DFT results

Calculations on Zr3Co3Ge2Si (P-62m) with PET-OMat-S (machine-learned potential) yield a G<sub>H</sub> of 76.03 GPa, a modulus of elasticity (Hill average) of 196.3 GPa, an elastic stiffness coefficient c<sub>11</sub> of 226.8 GPa, an elastic stiffness coefficient c<sub>12</sub> of 105.9 GPa, an elastic stiffness coefficient c<sub>13</sub> of 125.0 GPa and an elastic stiffness coefficient c<sub>33</sub> of 251.7 GPa. With rev-vdW-DF2, we obtain for GaAlPSb (Pmm2) a G<sub>H</sub> of 36.43 GPa, a modulus of elasticity (Hill average) of 91.38 GPa, a ν<sub>VRH</sub> of 0.254, an empirically predicted hardness H<sub>V</sub> of 5.500 GPa and a polycrystalline longitudinal sound velocity of 5.149 km/s. Calculations on AgNaO (P4/mmm) with PBE yield a G<sub>H</sub> of 28.33 GPa, a modulus of elasticity (Hill average) of 71.84 GPa, an elastic stiffness coefficient c<sub>11</sub> of 65.16 GPa, an elastic stiffness coefficient c<sub>12</sub> of 22.76 GPa, an elastic stiffness coefficient c<sub>13</sub> of 24.35 GPa and an elastic stiffness coefficient c<sub>33</sub> of 272.4 GPa. Calculations on ordered In<sub>0.75</sub>Ga<sub>0.25</sub>Se (P3m1) with PET-OMat-S+D3(BJ) (machine-learned potential) yield a G<sub>H</sub> of 13.84 GPa, a modulus of elasticity (Hill average) of 35.63 GPa, an elastic stiffness coefficient c<sub>11</sub> of 66.15 GPa, an elastic stiffness coefficient c<sub>12</sub> of 23.09 GPa, an elastic stiffness coefficient c<sub>13</sub> of 12.08 GPa and an elastic stiffness coefficient c<sub>33</sub> of 37.64 GPa.